Simulation summary

Cu1 Mn3 (Pmmn), -2.25% strain along [001], no Poisson relaxation
functional: MACE-MPA-0 (machine-learned potential)
strain energy per atom: 3.627 meV/atom
longitudinal stress in uniaxial tension (+) or compression (−): -4.117 GPa